Simulation summary

When a sheet of NbOSe is calculated with LDA, the mean distance to the nearest neighbour is 2.228 Å, the height between the outermost atoms is 2.768 Å, the lattice constant a is 3.154 Å and the mean distance from the O site to its 3 nearest neighbours is 2.058 Å.
When Mg3Cd3SeTe5 [P3m1] (under +1.5% shear between [11-20] and [1-100]) is calculated with PBE, the mean distance to the nearest neighbour is 2.789 Å, the shortest distance from Cd to its first shell of neighbours is 2.691 Å and the longest distance from Cd to its first shell of neighbours is 2.869 Å.
When CdCl2 [R-3m] (under +4.5% shear between [1-100] and [0001]) is calculated with r2SCAN+D3(BJ), the mean distance to the nearest neighbour is 2.635 Å, the shortest distance from Cd to its first shell of neighbours is 2.635 Å and the longest distance from Cd to its first shell of neighbours is 2.645 Å.
We ran PBE on HfZr2TiSi4 [Pm] (+3% biaxial strain in the (001) plane, other dimensions held) and found that its mean distance to the nearest neighbour is 2.633 Å, its shortest distance from Ti to its first shell of neighbours is 2.681 Å and its longest distance from Ti to its first shell of neighbours is 2.896 Å.